DFT results

## rhombohedral PbMnI4 [R-3m], Br_{I} (next to 3 Mn), site fraction 1/16
PBE+D3(BJ) results
net spin moment of the cell: 20 μB
largest spin moment on one atom: 4.465 μB

## willemite-II Si3N4 [I-43d], neutral V_{N}, calculated in a cell of 28 atoms
DFT (PBE) results
net spin moment of the cell: 1 μB
largest spin moment on one atom: 0.265 μB

## tetragonal KNaLi2Se2 [P4mm], P_{Se} (site 1 of 2), biaxial ε_∥ = +1% on (001), 6.25% P
DFT (PBE) results
net spin moment of the cell: 1 μB
largest spin moment on one atom: 0.385 μB

## WMoS2Se2 [P-6m2], neutral W vacancy, 24-atom cell
DFT-LDA results
remark: doubtful
net spin moment of the cell: 0.000 μB

## ScGa2AlO6 [R3], neutral Ga vacancy (site 1 of 2), 40-atom cell
mBJ results
net spin moment of the cell: 3 μB
largest spin moment on one atom: 0.749 μB

## orthorhombic SnHfO4 [Cmmm], neutral V_{Hf}, calculated in a cell of 24 atoms
r2SCAN meta-GGA results
net spin moment of the cell: 4 μB
largest spin moment on one atom: 0.631 μB

## B3 ZnO, neutral V_{Zn}, calculated in a cell of 32 atoms
DFT (PBEsol) results
remark: doubtful: the moment doesn't fit the electron count, so bands are partly filled on this k-mesh
net spin moment of the cell: 0.888 μB
largest spin moment on one atom: 0.105 μB

## orthorhombic Na3BiO4 [Cmmm], N_{O} (6-fold site), -0.8% biaxial strain in the (001) plane (indexed on the ordered cell), 6.25% N doping
DFT (PBE) results
net spin moment of the cell: 1 μB
largest spin moment on one atom: 0.531 μB

## Ba2ScTaO6 [P4/mmm], neutral O vacancy (next to 1 Sc and 1 Ta), 30-atom cell
DFT (PBEsol) results
remark: doubtful: the moment doesn't fit the electron count, so bands are partly filled on this k-mesh
net spin moment of the cell: 0.543 μB
largest spin moment on one atom: 0.030 μB

## orthorhombic Mg2CdZnO4 [Pmm2], neutral V_{Zn}, calculated in a cell of 32 atoms
DFT-LDA results
remark: doubtful: the moment doesn't fit the electron count, so bands are partly filled on this k-mesh
net spin moment of the cell: 0.906 μB
largest spin moment on one atom: 0.149 μB

## Zr3S4Se2, neutral V_{Zr} (site 2 of 2) in a sheet, calculated in a cell of 27 atoms
MS2 results
remark: doubtful: the moment doesn't fit the electron count, so bands are partly filled on this k-mesh
net spin moment of the cell: 1.538 μB
largest spin moment on one atom: 0.311 μB

## rhombohedral GaAl3O6 [R-3], neutral V_{Al} (site 2 of 2), calculated in a cell of 40 atoms
r²SCAN+rVV10 results
net spin moment of the cell: 3 μB
largest spin moment on one atom: 0.499 μB

## orthorhombic Zr3GeO8 [Cmmm], N_{O} (site 2 of 3), site fraction 1/16
r2SCAN meta-GGA results
net spin moment of the cell: 1 μB
largest spin moment on one atom: 0.625 μB

## SnSe2, neutral V_{Sn} in a sheet, calculated in a cell of 36 atoms
PBE+D3(BJ) results
net spin moment of the cell: 4 μB
largest spin moment on one atom: 0.553 μB

## rhombohedral Al7P2As5 [R3m], neutral V_{P} (site 1 of 2), calculated in a cell of 56 atoms
r2SCAN meta-GGA results
remark: doubtful: the moment doesn't fit the electron count, so bands are partly filled on this k-mesh
net spin moment of the cell: 0.778 μB
largest spin moment on one atom: 0.057 μB

## GaAl5P4Sb2 [Cm], Mg substituting for Al (site 3 of 5), 20% Mg
HSEsol results
remark: doubtful
net spin moment of the cell: 0.000 μB
largest spin moment on one atom: 0.000 μB

## rhombohedral CaCl2 [R-3m], Se_{Cl}, site fraction 1/32
r²SCAN+rVV10 results
net spin moment of the cell: 1 μB
largest spin moment on one atom: 0.629 μB

## rhombohedral SrZrN2 [R-3m], neutral V_{Zr}, calculated in a cell of 28 atoms
DFT (PBEsol) results
remark: doubtful: the moment doesn't fit the electron count, so bands are partly filled on this k-mesh
net spin moment of the cell: 3.261 μB
largest spin moment on one atom: 0.134 μB

## trigonal Cs4Au6S5 [P31m], neutral V_{Cs} (13-fold site), calculated in a cell of 30 atoms
DFT (PBEsol) results
net spin moment of the cell: 1 μB
largest spin moment on one atom: 0.113 μB

## trigonal SnPtS2Se2 [P3m1], P_{Se} (site 1 of 2), site fraction 1/8
rev-vdW-DF2 results
remark: doubtful: the moment doesn't fit the electron count, so bands are partly filled on this k-mesh
net spin moment of the cell: 0.776 μB
largest spin moment on one atom: 0.089 μB

## tetragonal Ba2ZrSnO6 [P4/mmm], vanadium substitutional on Sn, site fraction 1/4
DFT (PBE) results
net spin moment of the cell: 1 μB
largest spin moment on one atom: 0.936 μB

## hexagonal K3P [P63/mmc], neutral V_{K} (11-fold site), calculated in a cell of 24 atoms
DFT-LDA results
remark: doubtful
net spin moment of the cell: 1 μB

## orthorhombic SbSBr [Pnma], Te_{Br}, site fraction 1/8
DFT-LDA results
remark: doubtful: the moment doesn't fit the electron count, so bands are partly filled on this k-mesh
net spin moment of the cell: 0.619 μB
largest spin moment on one atom: 0.228 μB

## rhombohedral MgZnHf2O6 [R3], neutral V_{Hf} (site 1 of 2), calculated in a cell of 40 atoms
MS2 results
net spin moment of the cell: 4 μB
largest spin moment on one atom: 0.604 μB